Calculated properties

Within PBEsol, zinc blende GaN with Ca on 4.17% of the cation sites and Si on 4.17% of the cation sites (stress-free, one quasi-random Ga44Ca2Si2N48 cell) (remark: not checked against measurements) is found to have an a of 4.513 Å.
Within PBEsol, Al-substituted rutile TiO2 (8-f.u. supercell, 2 Al_Ti, 1 oxygen vacancy) (lowest arrangement found, (110) film at 0% biaxial strain, space group Cm, the ideal rutile cell's axes a ≤ b) (remark: not checked against measurements) is found to have a lattice constant a of 4.549 Å, a b-axis lattice constant of 4.549 Å, a lattice constant c of 2.948 Å, a formula-unit volume of 30.48 Å3 and a largest absolute difference between a cell angle and 90° of 1.9 °.